formula, space group, functional, calculated bandgap [eV], measured
Tl2GeTe5, P4/mbm, DFT-HSE06, 0.19, band gap = 0.17 eV (Seebeck curve shape)